| Compound | Case | Method | Remark | Result |
|---|---|---|---|---|
| interfacial Mn replacing Ni in the CSL-matched interface of bcc Ta(110) with NiAl(110) | solute on the most compressed Ni site, 1 solute per 0.70 nm², 2:3 surface-cell match, 0° rotation, Ta strained 0.1% and 0.1% | r²SCAN | not checked against measurements; an idealized interface, with no sites tried inside the Ta | energy of the segregated solute minus that of the solute on a substitutional site in bulk NiAl -0.01 eV |
| Σ5 (210)[001] symmetric tilt coincidence-site-lattice boundary in CsCl-type NiAl with Ti occupying the Ni site | A = 0.73 nm² per solute | GGA-PBEsol | not checked against measurements | solute segregation energy to the energetically preferred site from a substitutional site in bulk NiAl (negative if bound) -1.01 eV |